Simulation summary

r2SCAN predicts that Zr6Zn23B (Fm-3m) has an elastic constant C11 of 173 GPa, an elastic constant C12 of 87.1 GPa and an elastic constant C44 of 83.6 GPa.